Computed values

PBEsol on HSE06 geometries run on wurtzite AlN (space group P63mc), Zn on Al's site next to interstitial H, charge -1, spin 1/2, about Cs symmetry, nucleus: Al with 4 N at 1.84 to 1.91 Å, 3.9 Å from the atom with the most spin, mean of 2 alike (remark: this charge is never the stable one) finished: ²⁷Al CQ = -3.77 MHz, Voronoi spin population of the atom = 0.015 electrons
r²SCAN on HSE06 geometries run on θ-aluminum oxide (space group C2/m, No. 12), Si(Al)-V(O) complex, charge 0, spin 1/2, on the Al site with 4 O at a mean 1.77 Å and the O site with 3 Al at a mean 1.79 Å, about C1 symmetry, nucleus: Al with 5 O at 1.87 to 2.04 Å, with the most spin finished: ²⁷Al CQ = 3.52 MHz, Voronoi spin population of the atom = 0.292 electrons